{"compound": "SiHCl3 adsorbed on Ni-terminated δ-Ni2Si(100) (axes b < a < c) precovered with 2.9 CH2CHCH2 per nm²", "system": "surface cell area 1.05 nm²", "method": "optB88-vdW//rev-vdW-DF2", "remark": "the same calculation in rev-vdW-DF2 missed its lab check on clean surfaces; the layer rearranges into a higher form than its reference, and a lower one may exist; a pose with a barely broken bond is lower; an adsorbed state may be short-lived; it may split as it lands", "change in adsorption energy relative to the clean surface (positive = weaker binding) [eV]": 0.78}
{"compound": "α-cristobalite SiO2(101) surface with 4.9 single silanol groups per nm²", "system": "C atom (in C6H18N3V; bonded to 3 H and N; one of 6 alike) of the adsorbed product of the step O-H* + V(NMe2)4 → O-V(NMe2)3* + HNMe2, adsorbed at a surface density of 0.61 × 10¹⁴ per cm²", "method": "r2SCAN ΔSCF on r2SCAN+rVV10 geometries", "remark": "not checked against measurements; the product may have lower forms", "C 1s XPS peak shift in binding energy, referenced to C with 4 bonded H neighbours in CH4 vapour [eV]": 0.11, "initial-state component of the C 1s binding energy shift with respect to C coordinated by 4 H atoms in gaseous CH4 [eV]": 1.70, "final-state contribution to the C 1s core-level shift relative to C bonded to 4 H in gas-phase CH4 [eV]": -1.59}
{"compound": "shorted FeCAP made of (001)-oriented Pca21 Hf0.5Zr0.5O2 and (111)-oriented, nitrogen-terminated HfN electrodes", "system": "8-cation-layer ordered-alloy film, NaCl-type HfN coherently strained to it, single domain, atomically abrupt interfaces, cubic fluorite as the polarization reference", "method": "TASK on r2SCAN+rVV10 geometries", "remark": "the same calculation in HSE06 missed its lab check; the electrode is strained by up to 5.3%; an electrode reconstructed; sensitive to spin", "electron barrier height for polarization directed away from the interface [eV]": 1.52, "electron Schottky barrier height with polarization pointing toward the interface [eV]": 0.60, "hole Schottky barrier height with polarization pointing away from the interface [eV]": 3.79, "φBp at the interface where P points from the film into the electrode [eV]": 4.70}
{"compound": "β-Si3N4", "space_group": "P63/m", "system": "Ir on Si's site, charge 0, spin 1/2, about Cs symmetry, nucleus: Ir with 5 N at 1.86 to 2.49 Å, part of the defect and with the most spin", "method": "PBEsol on HSE06 geometries", "integrated spin magnetization in the atom's Voronoi volume [electrons]": 0.506}